Calculated properties

crystal; symmetry; case; theory; remark; result
OH-terminated amorphous SiO2 (4.1 OH nm⁻²); -; "reaction MoF6 → MoF5* + F* at a full inhibitor layer of butylphosphonic acid (bound by BuPO3H2 + OH* → PC4H10O3* + H2O; 3.4 per nm²), A = 1.45 nm² per cell"; optB88-vdW//r²SCAN+rVV10; "not checked against measurements; an unconfirmed saddle; one patch of a glass that a learned potential made; the slab has a lower form"; "apparent activation energy relative to the separated reactants 0.83 eV; surface reaction barrier starting from the adsorbed state 1.75 eV"
amorphous In-Ga-Zn oxide (In:Ga:Zn = 1:1:2); -; "Zn atom (bonded to 4 O; 2.75 Å from the defect) at interstitial H (charge +1; as a hydroxyl; nearest metals In at 2.5 Å, Zn at 2.5 Å, In at 2.7 Å, In at 2.7 Å and Zn at 2.7 Å)"; DFT-r2SCAN; "not checked against measurements; a learned potential made the glass; without the cell's charged background, about 0.2 eV higher per unit of positive charge; with the core hole its sign may differ"; "initial-state Zn 1s core-level shift (CLS) from the mean Zn binding energy in the defect-free film -0.05 eV; initial-state Zn 1s core-level binding energy shift relative to the same atom in the defect-free structure 0.15 eV"
bare Ru(0001); -; "reaction Ru(EtCp)2 → C14H17Ru* + H* (by C-H scission; Ru(EtCp)2 = bis(ethylcyclopentadienyl)ruthenium) at a full inhibitor layer of N,N-dimethylaniline (bound by PhNMe2 → C8H10N* + ½ H2; 1.9 per nm²), 1.57 nm² cell"; optB88-vdW//r²SCAN+rVV10; not checked against measurements; "apparent activation energy relative to the separated reactants 0.84 eV; surface reaction barrier starting from the adsorbed state 1.82 eV; ΔETS = ETS(with inhibitor) − ETS(without inhibitor), best site on each surface 2.51 eV; reaction energy from the separated reactants to the adsorbed products 0.54 eV"
gaseous MnI(CO)3; -; name: tricarbonyliodomanganese; ωB97M-V//ωB97X-D3(BJ); a ground state's spin is unsure; "Mn 3d character of the orbital vacated on vertical ionization 78 %; O 2p character of the orbital vacated on vertical ionization 10 %; C 2p character of the orbital vacated on vertical ionization 7 %; I 5p character of the orbital vacated on vertical ionization 4 %; hole-orbital RMS radius (vertical ionisation) 1.4 Å"
cubic CoSi2; Fm-3m, No. 225; isolated [110] nanowire with a diameter of 1.63 nm, made, 63-atom Co21Si42 repeat unit; PBEsol on rescaled r²SCAN geometries; this method missed its lab check on elements' work functions; electron work function 4.86 eV
monoclinic HfO2; P21/c; Zr on Hf's site next to interstitial H, charge -1; DFT-r2SCAN; such values missed their lab check; "oxygen 1s initial-state core-level shift (CLS) in binding energy with respect to the pristine crystal, for the one atom with the lower value among 2 inequivalent types 1.9 Å from the center of the defect -0.38 eV; O 1s BE shift vs. defect-free bulk in the initial-state approximation (single atom 1.9 Å from the defect centre, higher-valued of 2 environments at this distance) -0.13 eV; initial-state O 1s BE shift vs. pristine bulk (one atom, 2.0 Å from defect center) -0.51 eV; initial-state O 1s BE shift vs. pristine bulk (one atom, 2.3 Å from defect center) -0.11 eV; initial-state O 1s BE shift vs. pristine bulk (one atom, 2.8 Å from defect center) -0.27 eV; oxygen 1s initial-state core-level shift (CLS) in binding energy with respect to the pristine crystal, for the one atom with the lower value among 2 inequivalent types 3.0 Å from the center of the defect -0.33 eV"
reaction Al(EtCp)(CH3)2* → Al(EtCp)(CH3)* + CH3* on Al/Ni-terminated NiAl(110); -; -; optB88-vdW//rev-vdW-DF2; "the same calculation in rev-vdW-DF2 missed its lab check; the top lies below the separated reactants or products"; "Ea from the adsorbed reactant -0.04 eV; transition-state energy referenced to the vapor-phase reactant -1.15 eV"
Sr and Ti co-doped wurtzite GaN (8.33% and 8.33% of cation sites, respectively); -; fully relaxed Ga40Sr4Ti4N48 supercell, one special quasi-random structure; DFT-r2SCAN; not checked against measurements; k_t² 1.7 %
monoclinic Ga2O3; C2/m, No. 12; beta gallium oxide type, a longest, b shortest, beta = 104 deg, stretched along [10-1] with all other strains free to relax; DFT-r2SCAN; -; "energy relative to the unstrained structure at 1% tensile strain 0.6 meV/atom; energy relative to the unstrained structure at 2.5% tensile strain 4.1 meV/atom; energy relative to the unstrained structure at 5% tensile strain 15.9 meV/atom; energy relative to the unstrained structure at 7.5% tensile strain 34.2 meV/atom; energy relative to the unstrained structure at 8.8% tensile strain 45.4 meV/atom"
surface dissociation step AlHI2* + * → AlI2* + H* on Al/Sc-terminated Al3Sc(111); -; -; RPBE//rev-vdW-DF2; this method puts whole depositions too far uphill; ΔE_rxn (species adsorbed separately) -0.18 eV
Al0.67Sc0.33N (wurtzite), La content 8.33% of cation sites; -; (0001) film, biaxial strain ε = +2%, one quasi-random cation arrangement in an Al28Sc16La4N48 cell; r²SCAN+rVV10; not checked against measurements; "κ⊥ (static, perpendicular to c, fixed strain) 11.50; static dielectric constant along c at fixed strain 16.60"
CCHCHCHCC adsorbed on Si-terminated TiSi(210) (axes b < c < a); -; -; RPBE//rev-vdW-DF2; the same calculation in rev-vdW-DF2 missed its lab check; energy of formation from CH4(g) and H2(g) 9.43 eV
rhombohedral GaInO4Zn; R3m, No. 160; Br_O defect, 3a site coordinated by 1 Ga and 3 Zn, average neighbour distance 1.98 Å, with elemental reservoirs; r²SCAN with HSE06 band edges; "not converged with the cell's size; not checked against measurements"; "midgap formation energy 1.90 eV; thermodynamically stable charge state at EF = E_VBM + Eg/2 1 e"
beta-Si3N4; P63/m; Sb on Si's site, charge -1, Sb relaxed off the site, like an interstitial beside a vacancy, no free-carrier scattering, 1e20 defects/cm³, averaged over directions; HSE06 (partly with r²SCAN force constants) + T-matrix and Boltzmann transport; "the same calculation in r2SCAN missed its lab check on dopants that give free carriers; the defect's scattering is probably a little low; this method makes the pure crystal's conductivity far too high; a defect's relative effect may be much too large"; lattice thermal conductivity reduction at 300 K 69 %
N_S (inner site) in free-standing monolayer TiS3; -; -; r²SCAN+rVV10; not checked against measurements; E_form (neutral) relative to the isolated N2 molecule and α-S 2.39 eV
amorphous Al2O3 surface with 7.2 OH groups per nm²; -; band of the O-H stretch of OH bonded to Al (3 modes per cell), in-plane cell area of 1.1 nm²; DFT-PBEsol; "not checked against measurements; one small patch, and a learned potential made the glass"; IR band intensity per simulation cell (electric field along the surface normal) 46 km/mol
Nb_Pt in free-standing monolayer 1T-PtSe2; -; -; rev-vdW-DF2; such values missed their lab check; "donor level (+/0) above Ev 0.60 eV; donor level (+/0) below Ec 0.70 eV; Fermi-level position of the +1/0 charge-state transition, with the vacuum level as zero -5.26 eV; acceptor level (0/-) above Ev 1.51 eV; acceptor level (0/-) below Ec -0.21 eV; Fermi-level position of the 0/-1 charge-state transition, with the vacuum level as zero -4.35 eV"
SiCl3OH(a) → SiCl3(a) + OH(a) at the Si-terminated MoSi2(112) surface, tetragonal polymorph; -; -; r²SCAN+rVV10//rev-vdW-DF2; not checked against measurements; ΔE_rxn (species adsorbed separately) -1.08 eV
gallium–scandium co-doped tetragonal ZrO2 (P42/nmc), on 3.12% and 3.12% of cation sites respectively, with 1.56% of O sites vacant as compensation; -; fully relaxed Zr30GaScO63 supercell, one special quasi-random structure; r²SCAN+rVV10; -; "O effective coordination number 3.3; average first-shell bond length of O 2.145 Å"
RhAl; Pm-3m; free-standing 0.77 nm thick (111) film, 9 atomic layers, both faces Al-terminated, 300 K, current along [10-1]; DFT-r2SCAN; not checked against measurements; "ballistic Landauer conductance per unit width at μ − EF = -0.2 eV 6.18 G₀/nm; ballistic Landauer conductance per unit width at μ − EF = -0.1 eV 5.71 G₀/nm; ballistic Landauer conductance per unit width at μ − EF = +0.1 eV 5.81 G₀/nm; ballistic Landauer conductance per unit width at μ − EF = +0.2 eV 6.14 G₀/nm"
an isolated pair of neutral Mo and Os atoms; -; lowest electronic state found, classical scattering by the repulsive part of the potential, by centre-of-mass energy; scalar-relativistic ωB97M-V; not checked against measurements; "σMT(E = 100 eV) 4.73 Å²; σMT(E = 300 eV) 3.24 Å²; σMT(E = 1000 eV) 1.95 Å²; σMT(E = 3000 eV) 1.09 Å²"
isolated F⁰–Rh⁰ atom pair; -; lowest state identified, atoms colliding head-on, vs. initial relative kinetic energy; scalar-relativistic LDA; not checked against measurements; "minimum interatomic separation R_min in a collision at 1000 eV 0.4638 Å; minimum interatomic separation R_min in a collision at 3000 eV 0.3031 Å"
gas-phase dissociative electron attachment e⁻ + InMe(SiMe3) → InMe⁻ + SiMe3; -; -; ωB97M-V//ωB97X-D3(BJ); not checked against measurements; thermodynamic threshold energy at 0 K 1.03 eV
hexagonal B2Zr; P6/mmm, No. 191; AlB2-type phase, under pure shear stress on (10-10) along [0001]; DFT-r2SCAN; past the peak, where the crystal may have given way; relative volume change at 27.6% shear strain 14.9 %